Formula  Symmetry  Case  Functional  Remark  E_form [eV]
LaRu4B4  P42/n  neutral La vacancy, La-rich  r2SCAN  -  5.40
parkerite-type Rh3Bi2S2  -  neutral Bi monovacancy, under Bi-rich conditions, 4i site with fractional coordinates 0.49, 0, 0.22  r2SCAN  -  1.37
Sc3ZnN  Pm-3m  neutral N monovacancy, N-rich chemical potentials  r2SCAN  -  4.99
SrZnO2  Pnma  neutral O vacancy, site 4c at 0.26 0.25 0.46, O-rich  r2SCAN  -  4.75
Ca5Ge4  C2/m  neutral Ca monovacancy, 2a site (0, 0, 0), Ca-rich conditions  r2SCAN  -  0.96
δ-tantalum nitride  -  neutral N monovacancy, N-rich chemical potentials  r2SCAN  Another defect let the crystal relax to a form that is 58 meV per atom lower, so the crystal is unstable at 0 K, and these numbers are for the undistorted form  -0.87
Sr3PdGa10O20  C2/m  neutral Pd monovacancy, Pd-rich chemical potentials  r2SCAN  -  5.95
AgCuF3  P-1  neutral Cu monovacancy, 1e site (0.5, 0.5, 0), under Cu-rich conditions  r2SCAN  -  2.57